With r2SCAN+rVV10, we obtain for a surface Co atom (bonded to 9 Co, and to 2 C and Co of the adsorbate; 0.3 Å above the adsorbate-free surface's top heavy atom) beside the adsorbed product of the step CCTBA → CO* + C11H10Co2O5* (CCTBA dissociates at its Co-C bond) on clean Co(0001) (at a coverage of 1.19/nm²) (remark: the product may have lower forms) a shortest Co–Co bond of 2.45 angstrom, a length of the longest cobalt–cobalt bond of 2.60 angstrom, a smallest r(Co–C) to the adsorbed species of 2.18 angstrom, a maximum Co–C bond distance to the adsorbate of 2.31 angstrom and a Co–Co bond distance to the adsorbed species of 2.60 angstrom.